DFT results

Formula	Symmetry	System	Theory	Electron work function [eV]
trigonal CGe3Sn2(11-20) slab	No. 156	7.9 Å thick film	DFT-PBEsol	4.3